{"formula": "WMoRb2Cl12", "sg": "R-3m", "case": "under biaxial strain of +3% in the (0001) plane", "xc": "DFT-HSE06", "maximum site-projected spin moment [μB]": 0.892}
{"formula": "MnSe", "sg": "P-3m1", "case": "-1% biaxial strain in the (0001) plane", "xc": "mTASK", "maximum site-projected spin moment [μB]": 4.536}